Calculated properties

Crystal; Space group; System; Method; Remark; Result
Si(100)-(2×1), with one H on each dimer atom; -; reaction Si-H* + Ru(EtCp)(dmpd) → Si-Ru(EtCp)* + Hdmpd (Ru(EtCp)(dmpd) = (2,4-dimethylpentadienyl)(ethylcyclopentadienyl)ruthenium), 1.18 nm² cell, gas at 10 Pa; transition-state theory on r2SCAN+rVV10; not checked against measurements; "activation energy from the local Arrhenius slope for gaseous product desorption at 250 °C 1.62 eV; log₁₀ of the Arrhenius prefactor for desorption of the gaseous reaction product, in s⁻¹, at 250 °C 19.8; base-10 logarithm of the product desorption rate constant in s⁻¹ at 250 °C 4.2"
B2 AlNi; Pm-3m, No. 221; Y_Ni defect; DFT (PBEsol); not checked against measurements; triply degenerate eigenvalue of the elastic dipole tensor (> 0 for dilatation of the crystal) 22.3 eV